Simulation summary

## Ba5Sr4In4 (I4/m, no. 87), (001) facet, top layer Ba5Sr4In4, then Ba5Sr4In4
DFT (r2SCAN) results
isotropic surface stress f (tensile positive): 0.3 N/m

## CaPd3P (Aea2, no. 41), (011) facet, top layer P, then CaPd
DFT (r2SCAN) results
vacuum work function: 3.7 eV

## Cr8P5 (Amm2, no. 38), (010) facet, top layer P, then Cr and, on the other side, top layer Cr, then Cr and P
DFT (r2SCAN) results
average surface energy: 1.24 J/m2
mean direction-averaged surface stress (tensile positive): -0.3 N/m

## CoPO3F·3H2O (P-1, no. 2)
r2SCAN+U+rVV10 results
average volume per atom: 9 Å³ per atom

## SrAg5 (P6/mmm), (10-10) surface, ending in half a plane of Ag over SrAg
DFT (r2SCAN) results
vacuum work function: 3.3 eV

## FeNF2 (C2/m, no. 12), (100) facet, top layer N, then N, from the bulk band edges
hybrid DFT (HSE06) results
EA: 2.5 eV

## SrLaAgSe2S (Cmcm, no. 63), Va_{S} center
r2SCAN+rVV10 with HSE06 band edges results
remark: further charges may be stable
ZPL energy for electron capture by the +2 charge state: 1.52 eV
structural relaxation energy after a defect of charge +2 captures an electron: 0.50 eV
mean energy of the phonons coupled to electron capture by a center of charge +2: 14 meV
S (Huang–Rhys, lower bound) for e⁻ capture at q = +2: 36.9
classical energy barrier to non-radiative electron capture by the defect in charge state +2: 0.52 eV
luminescence band maximum for radiative capture of an electron by the defect with charge +2: 1.02 eV

## HfZrO4 (Pc), Al on Zr's site next to Si on Hf's site, an ordered alloy
PBE0 results
(0/1-) level relative to the valence band maximum: 1.50 eV

## monoclinic zirconia (P2_1/c, no. 14), K_{i} center
r2SCAN with HSE06 band edges results
remark: further charges may be stable
number of unpaired electrons (q = +1): 0.00
number of unpaired electrons (q = 0): 1

## pyrite-type ruthenium disulfide (Pa-3, no. 205), N_{S} center
hybrid DFT (HSE06) results
(1+/0) level relative to the valence band maximum: 0.52 eV
(1+/0) level's depth below the conduction band minimum: 1.21 eV
(0/1-) level relative to the valence band maximum: 0.85 eV
(0/1-) level's depth below the conduction band minimum: 0.88 eV

## SnPO3F (P21/c), interstitial Sn, in the growth that favours it most
r2SCAN+rVV10 with HSE06 band edges results
formation energy E_f of the defect with charge +4 for a Fermi level at the top of the valence band: -2.70 eV
formation energy E_f of the defect with charge +3 for a Fermi level at the top of the valence band: -1.74 eV
formation energy E_f of the defect with charge +2 for a Fermi level at the top of the valence band: -1.61 eV
formation energy E_f of the defect with charge +1 for a Fermi level at the top of the valence band: 1.16 eV
formation energy E_f of the defect with charge 0 for a Fermi level at the top of the valence band: 2.64 eV
formation energy E_f of the defect with charge -1 for a Fermi level at the top of the valence band: 5.59 eV

## Cs6K3AlSb4 (P6_3/mmc, no. 194), (0001) facet, top layer a half layer of Cs, then Sb, from the bulk band edges
r2SCAN+rVV10 results
EA: 1.2 eV

## PuOF (P4/nmm), (101) surface, ending in OF over Pu
DFT (r2SCAN) results
E_CBM − ESS (lowest unoccupied surface state): 0.21 eV
isotropic surface stress f (tensile positive): 2.6 N/m

## BaMo0.25Zr0.75O3 (Pm-3m, no. 221), substitutionally disordered alloy
r2SCAN+U results
average volume per atom: 15 Å³ per atom

## ordered Mg0.8Zn0.2Se (R3m, no. 160), Li_{Mg} center, 3a site (0, 0, 0.2), most favorable growth conditions for the defect
r2SCAN+rVV10 with HSE06 band edges results
remark: further charges may be stable
formation energy E_f of the defect with charge +1 for a Fermi level at the top of the valence band: 1.47 eV
formation energy E_f of the defect with charge 0 for a Fermi level at the top of the valence band: 0.99 eV
formation energy E_f of the defect with charge -1 for a Fermi level at the top of the valence band: 1.79 eV

## Ag2Zr(SeO3)2F2 (Cmce, no. 64), vanadium dopant on a zirconium site
hybrid DFT (HSE06) results
(0/1-) level relative to the valence band maximum: 1.00 eV
(0/1-) level's depth below the conduction band minimum: 2.75 eV

## ordered Hg0.5Cd0.5Te (Pmn2_1, no. 31), H_{i} center
r2SCAN+rVV10 with HSE06 band edges results
(1+/0) level relative to the valence band maximum: 0.71 eV
(1+/0) level's depth below the conduction band minimum: 0.00 eV

## La5O2NS4 (C2/m, no. 12), (001) facet, top layer a half layer of S, then LaS, from the bulk band edges
DFT (r2SCAN) results
ionisation energy: 5.2 eV

## rhombohedral indium oxide, Al_{In} center
r2SCAN with HSE06 band edges results
free-to-bound emission linewidth at 300 K (electron capture in charge state +1): 0.65 eV

## rock-salt MgS (Fm-3m), (100) surface, ending in MgS over MgS, from the bulk band edges
hybrid DFT (HSE06) results
EA: 2.2 eV

## LaRhIn5 (P4/mmm), (100) surface, ending in half a plane of In over LaRhIn2
DFT (r2SCAN) results
surface relaxation Δz of the outer In atoms (relative to the slab center, outward positive): -0.08 Å

## wurtzite zinc oxide, Ce_{Zn} center
r2SCAN with HSE06 band edges results
remark: further charges may be stable
number of unpaired electrons (q = +2): 0.00
number of unpaired electrons (q = +1): 1

## VB2O4 (C2/c), (100) surface, ending in B over O
r2SCAN+U results
calculated band gap energy at the crystal face: 3.34 eV

## Cs2MoS4 (Pnma), (001) surface, ending in Cs over 2 S, from the bulk band edges
r2SCAN+rVV10 results
ionisation energy: 5.2 eV